| Formula | Symmetry | Functional | Splitting between the top valence band and the next same-spin band [eV] |
|---|---|---|---|
| FeO | C2/c | r²SCAN+U | 0.00 |
| triclinic TiInRb2I6 | P-1 | r²SCAN+U+rVV10 | 0.10 |